First-principles data

Compound & Symmetry & System & Theory & Result \\
\hline
Ta5Mo3 & C2/m & (0 1 0) slab, 4.8 Å slab & HSE06 & theoretical E_gap 0.0 eV \\
CaAg2S2 & P-3m1 & (11-20) surface, 4.1 Å film & PBEsol & CBM depth below vacuum 3.4 eV \\
Zn2WO4 & C2/c & - & PBEsol & E_form -1.6 eV per atom \\
MgAu5Bi & P4/mmm & neutral Au monovacancy (V_Au) (10-fold site), 28-atom supercell & r²SCAN & average outward movement of the atoms coordinating the defect site -0.068 Å; maximum change in position of a host atom 0.176 Å \\